Simulation summary

rock-salt InAs by r2SCAN → imaginary dielectric function ε_2 (interband only) at 0.5 eV 8.3, imaginary dielectric function ε_2 (interband only) at 0.75 eV 3.1, imaginary dielectric function ε_2 (interband only) at 1 eV 2.3, imaginary dielectric function ε_2 (interband only) at 1.25 eV 2.1, imaginary dielectric function ε_2 (interband only) at 1.5 eV 2.2, imaginary dielectric function ε_2 (interband only) at 2 eV 23
Ba3Mo2O2(PO4)4 (P-1) by r2SCAN+U → shear modulus G 29.7 GPa, E 74.1 GPa, lateral contraction ratio ν 0.25, D_calc 4.29 g/cm3, bulk modulus 47.0 GPa, elastic anisotropy (universal index) 0.77
Y2S (P4/nmm) by r2SCAN+rVV10 → shear modulus G 45.4 GPa, E 112 GPa, lateral contraction ratio ν 0.23, D_calc 4.54 g/cm3, bulk modulus 69.3 GPa, elastic anisotropy (universal index) 0.43
Na2ZrTeS2 (C2/m) by r2SCAN → density of states effective mass for electrons 3.2 m_e, conduction-band effective DOS at 300 K 1.4e+20 cm⁻³, energy of the next conduction band above the lowest one 0.09 eV, hole effective mass m_h* 0.54 m_e, m*_DOS,h 0.69 m_e, valence band effective density of states N_v at 300 K 1.4e+19 cm⁻³
Sc4C2BiP (P-6m2) by r2SCAN → bare intraband plasma frequency ħω_p 4.42 eV, lowest of the three principal unscreened plasma energies 0.09 eV, lowest plasmon energy 13.57 eV, absorptance averaged over the solar spectrum in the opaque limit 49 %, VLT (10 nm film) 30 %, hyperbolic window width 1.07 eV
Cs3WF8 (I-42m) by r2SCAN+U → W atomic magnetic moment μ(W) 0.51 μ_B
Ca3CePu2N6 (C2/m) by r2SCAN → saturation magnetisation μ_0M_s 0.51 T
NiSiTe (Pca21) by r2SCAN → absorptance averaged over the solar spectrum in the opaque limit 42 %, VLT (10 nm film) 11 %, hyperbolic window width 0.00 eV, mean imaginary dielectric constant ε₂ due to interband transitions at wavelengths of 800 to 2500 nm 20